Simulation summary

| crystal | symmetry | theory | DOS at the Fermi level [per eV per atom] |
|---|---|---|---|
| Mg₄Ga₂Sn₃ | P1̄, No. 2 | r²SCAN | 0.34 |